Simulation summary

[r2SCAN] PaNb3O6 (R-3, #148): formation energy = -2.85 eV/atom
[G₀W₀@r²SCAN] In3Sn(PF6)3Cl2 (P1), gap: G0W0: computed minimum direct G0W0 band gap without excitonic effects = 6.46 eV
[r²SCAN+rVV10] (10-1) KNaCu6S4 surface (C2/m, #12): surface energy per unit area = 0.56 J m⁻²
[Meep, on r²SCAN] NdThSbS (R3m), gap: HSE06, wavelength: 193, period: 100, width: 30, height: 150: 193 nm extinction ratio as a wire-grid polarizer = 25.2 dB, transmittance of the wire-grid polariser at a wavelength of 193 nm = 29 %